DFT results

DFT-r2SCAN run on Al2CuAg in I-4m2 finished: DOS near EF (about ±0.2 eV) = 0.336 states/eV per atom, mean carrier speed at the Fermi energy = 9.717 10⁵ m/s, directionally averaged bare plasma frequency = 7.966 eV, basal-plane Drude plasma energy ħω_p = 8.233 eV, Drude ħω_p (c-axis component) = 7.404 eV, directionally averaged resistivity–mean free path product = 8.316 10⁻¹⁶ Ω m²